K$_2$CaThS$_4$ in P2/m, No. 10 | r2SCAN+rVV10 | mean K Bader volume 21.1 Å^3 | mean Ca Bader volume 13.6 Å^3 | mean Th Bader volume 21.0 Å^3 | mean S Bader volume 35.0 Å^3
Li$_7$P$_3$S$_{11}$ in P-1, No. 2 | r2SCAN | mean Li Bader volume 3.9 Å^3 | mean P Bader volume 10.4 Å^3 | mean S Bader volume 33.4 Å^3